First-principles data

strontium iron nitride (Sr2FeN2) (I4/mmm) was studied in r2SCAN, where its formation energy equals -0.61 eV atom⁻¹.
osmium vanadium fluoride (OsVF8) (P2/c) was studied in r²SCAN+U, where its formation energy equals -2.38 eV atom⁻¹.
Zr2TiB6 (P6/mmm) was studied in r2SCAN, where its formation energy equals -1.06 eV atom⁻¹.
cesium rubidium potassium arsenide (CsRbKAs7) (P1) was studied in r2SCAN, where its formation energy equals -0.43 eV atom⁻¹.
Within r2SCAN, terbium hydroxide (Tb(OH)3) (P63/m) is found to have a formation energy of -1.99 eV atom⁻¹.
lutetium indium oxide (Lu3InO6) (R3) was studied in r2SCAN, where its formation energy equals -3.31 eV atom⁻¹.
rubidium magnesium gold selenide (RbMgAuSe2) (Cmme) was studied in r2SCAN, where its formation energy equals -1.11 eV atom⁻¹.
Within HSE06, calcium platinum tin oxide (CaPtSn2O6) (Cmmm) is found to have a formation energy of -1.75 eV atom⁻¹.
rubidium hexafluoromanganate(IV) (Rb2MnF6) (Fm-3m) was studied in r²SCAN+U, where its formation energy equals -2.94 eV atom⁻¹.
Within r²SCAN+rVV10, mercury indium oxide (HgIn2O4) (Fd-3m) is found to have a formation energy of -1.47 eV atom⁻¹.
cobalt tin fluoride (CoSnF6) (R-3) was studied in r2SCAN, where its formation energy equals -2.55 eV atom⁻¹.
monoclinic ScOF (P21/c) was studied in HSE06, where its formation energy equals -3.95 eV atom⁻¹.
strontium arsenide (SrAs) (P-62m) was studied in PBE, where its formation energy equals -1.08 eV atom⁻¹.
Within r2SCAN, cobalt chromium molybdenum sulfide (Co2Cr3MoS8) (R-3m) is found to have a formation energy of -0.85 eV atom⁻¹.
Mg2Cr(PO4)2 (P21/c) was studied in r²SCAN+U, where its formation energy equals -2.71 eV atom⁻¹.
Ba(PF6)2 (P-3m1) was studied in r²SCAN+rVV10, where its formation energy equals -3.17 eV atom⁻¹.
Within r²SCAN+U+rVV10, rubidium tungsten bromide (RbWBr6) (C2/c) is found to have a formation energy of -0.91 eV atom⁻¹.
HfSe2S (P21/m) was studied in r²SCAN+rVV10, where its formation energy equals -1.23 eV atom⁻¹.
Na3WO3F3 (R3) was studied in r2SCAN, where its formation energy equals -2.72 eV atom⁻¹.
lithium strontium aluminum silicide (LiSr2AlSi2) (P-4m2) was studied in PBE, where its formation energy equals -0.41 eV atom⁻¹.
Within r2SCAN, PdPbBi2 (Cmce) is found to have a formation energy of -0.13 eV atom⁻¹.
Within r²SCAN+rVV10, cesium cadmium oxide (Cs6Cd2O5) (C2/m) is found to have a formation energy of -1.26 eV atom⁻¹.
potassium copper telluride (KCuTe2) (Cccm) was studied in r2SCAN, where its formation energy equals -0.54 eV atom⁻¹.
Hf3TiO8 (P-43m) was studied in r²SCANh, where its formation energy equals -3.68 eV atom⁻¹.
Li3Cr2O5 (P-1) was studied in r²SCAN+U, where its formation energy equals -2.29 eV atom⁻¹.
Within r²SCAN+rVV10, silver gold indium telluride (AgAuIn2Te4) (P21) is found to have a formation energy of -0.27 eV atom⁻¹.
Within HSE06, strontium metatantalate (SrTa2O6) (P4/mmm) is found to have a formation energy of -3.10 eV atom⁻¹.
lanthanum diarsenide (LaAs2) (P-1) was studied in r2SCAN, where its formation energy equals -1.20 eV atom⁻¹.
Within r2SCAN, lithium manganese arsenide (LiMnAs) (P4/nmm) is found to have a formation energy of -0.71 eV atom⁻¹.
strontium mercury oxide (SrHgO2) (P2/c) was studied in r2SCAN, where its formation energy equals -1.83 eV atom⁻¹.
Within r2SCAN, the Ca-Ga-Sn compound Ca5GaSn3 (P63/mcm) is found to have a formation energy of -0.65 eV atom⁻¹.
Within PBE, sodium germanate (Na2GeO3) (Cmc21) is found to have a formation energy of -1.77 eV atom⁻¹.